Simulation summary

formula; space group; system; method; incompressibility [GPa]; measured
TaTiC; P-3m1; -; MACE-MPA-0 (machine-learned potential); 192; -
MgZnSe2; R3m; -; MACE-MPA-0 (machine-learned potential); 51; -
ZrTi3Si4; Pm; -; MACE-MPA-0 (machine-learned potential); 144; -
hexagonal cadmium(II) selenide; -; -; r2SCAN+D3(BJ); 54; bulk modulus = 53 GPa
Al2Co; P4/mmm; -; MACE-MPA-0 (machine-learned potential); 132; -
TiPtSi; Pnma; -; SevenNet-l3i5 (machine-learned potential); 188; -
AgHg2GaO4; P2/m; -; MACE-MPA-0 (machine-learned potential); 80; -
face-centered cubic platinum; -; -; PBEsol; 284; bulk modulus = 282.7 GPa (fcc, 298 K, derived from single-crystal elastic constants)
Ta; Im-3m; -; PBE; 195; bulk modulus = 196.1 GPa (300 K, from single-crystal elastic constants)
ScPb2AsO6; Fm-3m; -; MACE-MPA-0 (machine-learned potential); 154; -
NiPtCuAl; F-43m; -; EAM (force field); 151; -
Ga2Al2PSb3; Pm; -; MACE-MPA-0+D3(BJ) (machine-learned potential); 63; -
TaRuRhCo; Pmmm; -; PBE; 261; -
C; Fd-3m; -; PBE; 435; bulk modulus = 444 GPa (diamond, 295 K)
chalcopyrite magnesium germanium diarsenide; -; at the lattice parameters of MgSiAs2; PBEsol; 70; -
willemite-II trisilicon tetranitride; -; -; PBEsol; 261; Si3N4 (β, P63/m): bulk modulus = 225 GPa (ceramic, sintered with 2 wt% Al2O3 and 6 wt% Y2O3, over 99.5% dense)